{"compound": "Al", "system": "(311) slab, thickness ≈ 11 Å, In substituted for the outermost Al", "method": "optB86b-vdW", "remark": "doubtful", "work function [eV]": 4.11}
{"compound": "ε-FeSi(001) surface", "space_group": "#198", "system": "film thickness 4.4 Å", "method": "DFT (PBEsol)", "remark": "doubtful", "work function [eV]": 4.74}
{"compound": "VSi2 (vanadium silicide)", "system": "(0001) slab, thickness ≈ 8 Å, Cr substituted for the outermost V", "method": "DFT-LDA", "work function [eV]": 4.70}
{"compound": "MoSiC2", "space_group": "P63mc", "system": "(11-20) surface, 6.2 Å film", "method": "rev-vdW-DF2", "work function [eV]": 4.94}
{"compound": "GaTe (gallium telluride)", "system": "neutral gallium antisite on the tellurium site in a sheet, periodic cell with 36 atoms", "method": "DFT (PBEsol)", "remark": "doubtful", "work function [eV]": 4.75}
{"compound": "Ti2VCN2", "space_group": "P-3m1", "system": "(10-10) surface, 10.4 Å film", "method": "DFT-LDA", "remark": "doubtful", "work function [eV]": 4.06}
{"compound": "tetragonal La-Ni-In compound La2Ni2In(100) surface", "space_group": "#127", "system": "film thickness 3.8 Å", "method": "DFT (PBEsol)", "work function [eV]": 2.48}
{"compound": "TaMoSe4", "space_group": "Pmmn", "system": "sheet, 2 layers", "method": "PBE+D3(BJ)", "work function [eV]": 5.43}
{"compound": "B20 PtAl", "space_group": "P213", "system": "(001) surface, 9.7 Å film", "method": "DFT (PBE)", "work function [eV]": 4.55}
{"compound": "Ni-Fe compound NiFe", "system": "(110) slab, approx. thickness: 9 Å, orientation: {100} (parent cubic basis)", "method": "DFT (PBE)", "work function [eV]": 4.62}
{"compound": "orthorhombic W2MoSi6 (tungsten molybdenum silicide)", "space_group": "#21", "system": "(001) slab, film thickness 19.9 Å", "method": "DFT (PBEsol)", "work function [eV]": 4.33}
{"compound": "Cu-Ni compound Cu3Ni", "system": "(111) slab, with a thickness of about 8 Å", "method": "DFT (PBEsol)", "work function [eV]": 4.97}
{"compound": "MoSSe", "system": "phosphorus-on-sulfur substitution in a sheet, doped with 25% phosphorus", "method": "r2SCAN meta-GGA", "work function [eV]": 5.79}
{"compound": "orthorhombic OsB2(100) surface", "space_group": "#59", "system": "film thickness 4.3 Å", "method": "DFT (PBE)", "work function [eV]": 5.04}
{"compound": "Ti", "system": "(10-10) film, about 13 Å thick, with Co for the outermost Ti", "method": "DFT (PBEsol)", "work function [eV]": 4.38}
{"compound": "Fe2Ni3Al5", "space_group": "C2/m", "system": "(010) surface, 4.0 Å film", "method": "DFT (PBEsol)", "remark": "doubtful", "work function [eV]": 4.72}
{"compound": "Li4RhH4", "space_group": "I4/m", "system": "(001) surface, 4.0 Å film", "method": "r2SCAN meta-GGA", "work function [eV]": 3.01}
{"compound": "ZrSeTe", "system": "yttrium-on-zirconium substitution in a sheet, doped with 25% yttrium", "method": "DFT (PBEsol)", "work function [eV]": 5.46}
{"compound": "HfS2 (hafnium sulfide)", "system": "neutral hafnium vacancy defect in a sheet, periodic cell with 36 atoms", "method": "DFT (PBE)", "remark": "doubtful", "work function [eV]": 6.59}
{"compound": "orthorhombic MoGeO4(010) surface", "space_group": "#65", "system": "film thickness 6.7 Å", "method": "DFT (PBE)", "remark": "not the ground state", "work function [eV]": 5.33}
{"compound": "HfNI", "system": "neutral hafnium vacancy defect in a sheet, -2% in-plane biaxial strain, 24-atom supercell", "method": "revPBE", "remark": "doubtful", "work function [eV]": 5.30}
{"compound": "FeB-type YPt", "space_group": "Pnma", "system": "(100) surface, 10.4 Å film", "method": "DFT (PBEsol)", "work function [eV]": 2.57}
{"compound": "orthorhombic Si3CGe2(100) surface", "space_group": "#44", "system": "film thickness 7.2 Å", "method": "DFT (PBEsol)", "work function [eV]": 4.82}
{"compound": "FeMn", "space_group": "P4/mmm", "system": "(101) surface, 11.9 Å film", "method": "DFT (PBEsol)", "remark": "doubtful", "work function [eV]": 5.18}
{"compound": "rhombohedral ordered InP0.5Sb0.5(11-20) surface", "space_group": "#166", "system": "film thickness 8.0 Å", "method": "DFT (PBE)", "work function [eV]": 4.13}
{"compound": "rocksalt LuS(110) surface", "system": "film thickness 5.6 Å", "method": "WC", "work function [eV]": 2.66}
{"compound": "GeSb2Te4", "space_group": "R-3m", "system": "(10-11) surface, 7.3 Å film", "method": "DFT-LDA", "work function [eV]": 4.75}
{"compound": "Al3Sn", "space_group": "I4/mmm", "system": "(100) surface, 8.5 Å film", "method": "r2SCAN meta-GGA", "work function [eV]": 4.35}
{"compound": "InBi", "system": "(100) film, about 12 Å thick, with Sb for the outermost Bi", "method": "DFT (PBEsol)", "work function [eV]": 4.24}
{"compound": "In2AsBi", "space_group": "P4mm", "system": "sheet, 3 layers", "method": "r2SCAN+D3(BJ)", "remark": "doubtful", "work function [eV]": 4.26}
{"compound": "ordered GaTe0.5Se0.5", "system": "neutral gallium vacancy defect (next to 1 Ga and 3 Se) in a sheet, periodic cell with 64 atoms", "method": "PBE+D3", "remark": "doubtful", "work function [eV]": 5.47}
{"compound": "orthorhombic TaNbW2Si8 (tantalum niobium tungsten silicide)", "space_group": "#35", "system": "(010) slab, film thickness 8.0 Å", "method": "DFT (PBE)", "work function [eV]": 4.39}